Simulation summary

Sc$_{2}$Si$_{3}$O$_{9}$ in P$\bar{1}$, no. 2
functional: r²SCAN
calculated density: 3.29 g/cm^3
energy relative to competing phases: 22 meV/atom
atomisation energy per atom: 6.73 eV atom⁻¹

Zr$_{4}$N$_{3}$H in R3m, no. 160
functional: r²SCAN
shear modulus of elasticity: 119 GPa
modulus of elasticity in tension: 303 GPa

nickel tantalate in P4$_{2}$/mnm, no. 136
functional: HSE06, on the structure from r2SCAN+U, of the electrons alone, at long wavelengths
RI: 2.194
Δn: 0.100

YBiTe in P4/nmm, spin-orbit: if heavy
functional: the Boltzmann equation for a metal (on r2SCAN's electron-phonon coupling, with PBEsol's spin-orbit correction)
phonon-limited electrical resistivity at 300 K (r2SCAN, including any spin-orbit correction): 42.76 uOhm cm
e-ph-limited resistivity at 300 K, minimised over current direction: 29.16 uOhm cm
resistivity anisotropy ρ$_{max}$/ρ$_{min}$: 21.76
electron MFP at 300 K (r²SCAN, incl. SOC correction if any): 15.3 nm
electron transport relaxation time τ$_{tr}$ at 300 K (Drude model, r2SCAN, incl. any SOC correction): 17.0 fs
300 K resistivity of 8-nm-wide square nanowires from r2SCAN, corrected for spin-orbit interaction where applicable: 95.8 uOhm cm